Relaxed structures from a DFT study of the aqueous oxidation of the In-N bond of In(OH)2(H2O)-NH2 (a cluster model of InN) by Br2; 3 further explicit waters, multistep oxidation

They can include metastable forms and fragments. Learned potentials proposed many of the starting structures.

An intermediate (2 Br, 12 H, 1 In, 1 N and 6 O atoms, singlet), relaxed in B3LYP-D4 in a continuum of water:
22
pbc="F F F"
O 1.776 -1.964 -1.202
In 0.743 -0.405 0.181
O 2.543 -0.115 1.161
O 0.517 -2.116 1.756
N 0.955 1.273 -1.358
Br -3.515 3.214 -1.692
Br -0.784 2.212 -1.661
O -2.856 0.604 0.618
O -1.108 -1.109 -0.482
O -0.384 1.028 1.592
H 1.321 -2.114 -2.047
H 1.267 0.93 -2.273
H -0.407 -2.385 1.894
H 0.856 -1.89 2.638
H 1.628 1.99 -1.068
H 2.963 0.697 0.839
H -3.094 1.31 -0.014
H 2.69 -1.729 -1.436
H -2.324 -0.061 0.093
H -1.135 -1.139 -1.45
H -0.294 0.78 2.526
H -1.359 0.989 1.383

An intermediate (2 Br, 12 H, 1 In, 1 N and 6 O atoms, singlet), relaxed in B3LYP-D4 in a continuum of water:
22
pbc="F F F"
O -1.622 1.149 0.884
In 0.322 0.603 0.307
O 0.014 1.815 -1.63
O -0.785 -1.108 -0.815
N 0.589 -0.97 2.087
Br 1.623 2.491 1.628
Br -0.348 -0.697 3.73
O 1.999 -0.323 -0.574
O 1.669 0.33 -3.112
O -3.037 -1.052 0.652
H -1.608 1.678 1.695
H -0.909 1.803 -1.931
H -1.637 -1.306 -0.339
H -3.024 -1.581 1.463
H 2.811 0.04 -0.19
H 1.581 -1.034 2.344
H 0.313 -1.905 1.765
H -0.284 -1.938 -0.844
H 0.551 1.372 -2.345
H 1.933 0.026 -2.191
H -2.595 -0.181 0.887
H 2.444 0.788 -3.471

The products' complex (2 Br, 12 H, 1 In, 1 N and 6 O atoms, singlet), relaxed in B3LYP-D4 in a continuum of water:
22
pbc="F F F"
O -2.004 -0.142 -1.833
In 0.983 -1.062 -0.151
O 0.326 0.782 -0.988
O -0.035 -2.018 -2.036
N 0.183 2.228 1.979
Br 3.394 -0.938 -1.192
Br 1.095 -3.459 0.899
O -0.351 2.639 0.727
O 1.47 -0.069 1.804
O -1.201 -0.944 0.686
H -1.202 0.429 -1.668
H 0.984 1.122 -1.613
H -0.289 -2.949 -1.924
H -0.877 -1.521 -2.177
H -1.796 -0.722 -0.066
H -0.609 2.151 2.626
H -2.638 0.381 -2.344
H -0.073 1.925 0.073
H 0.998 0.853 1.889
H 2.418 0.093 1.938
H 0.758 3.004 2.322
H -1.532 -1.781 1.051

The reactants' complex (2 Br, 12 H, 1 In, 1 N and 6 O atoms, singlet), relaxed in B3LYP-D4 in a continuum of water:
22
pbc="F F F"
O -0.641 1.283 1.457
In 0.776 0.449 0.108
O 1.822 -0.909 -1.102
O 1.392 2.309 -0.682
N 2.342 0.173 1.766
Br -1.578 -1.948 -2.652
Br -2.054 -4.011 -3.739
O -1.04 0.28 -1.482
O -0.357 -1.507 0.919
O -2.91 1.017 0.21
H -0.44 2.224 1.576
H 1.404 -0.961 -1.974
H 2.09 2.158 -1.337
H 2.56 1.061 2.227
H 3.222 -0.202 1.403
H 2.018 -0.47 2.493
H -0.938 0.951 -2.178
H -1.866 0.54 -0.964
H -0.416 -1.538 1.887
H 0.111 -2.319 0.665
H -3.397 0.271 0.591
H -2.1 1.15 0.807
